trigonal Pd2Al3 (P-3m1, no. 164), O substituting for Pd in an off-center position by DFT (PBEsol) (remark: not checked against measurements; a lower pair with a displaced host atom isn't counted) → formation energy relative to the most stable O site in the extreme Pd-rich limit, where a native defect has zero formation energy 0.41 eV